{"compound": "polar orthorhombic ZrO2 (space group Pca2₁)", "system": "(101)-oriented film under -1% epitaxial (biaxial) strain, coherent switching by the shift-across (SA) path through Pbcm", "method": "r2SCAN+rVV10", "remark": "not checked against measurements", "switching barrier [meV per formula unit]": 121.2, "spontaneous polarization (half the charge switched along c) [μC/cm²]": 65.2, "spontaneous polarization (normal to the film) [μC/cm²]": 47.4}
{"compound": "polar orthorhombic (Pca21) HfO2 with Ho on 12.5% of the cation sites and compensating vacancies on 3.12% of the O sites", "system": "stress-free, one quasi-random Hf28Ho4O62 cell, uniform polarization reversal with the polar and spacer layers swapping roles", "method": "DFT (PBEsol)", "remark": "not checked against measurements", "switching barrier [meV per formula unit]": 47.2, "energy of the reversed state relative to the start, with the dopants left in place [meV per formula unit]": 40.7, "spontaneous polarization (half the charge switched along c) [μC/cm²]": 42.8}
{"compound": "wurtzite AlN co-doped with Ca (16.7% of cation sites) and Ti (16.7% of cation sites)", "system": "Al32Ca8Ti8N48 SQS (one configuration), (0001) film strained biaxially by 0%, homogeneous +P to -P or reverse switching through the layered hexagonal structure", "method": "DFT (LDA)", "remark": "not checked against measurements", "switching barrier [meV per formula unit]": 285.9, "energy of the reversed state relative to the start, with the dopants left in place [meV per formula unit]": -5.8, "spontaneous polarization (half the charge switched along c) [μC/cm²]": 119.0}
{"compound": "silicon-doped wurtzite AlN (6.25% of the cation sites) with 2.08% compensating cation vacancies", "system": "(0001) film, -3% biaxial strain, one Al44Si3N48 SQS, lowest-barrier unconstrained switching path found, 48 f.u.", "method": "r2SCAN+rVV10", "remark": "not checked against measurements", "switching barrier [meV per formula unit]": 80.5}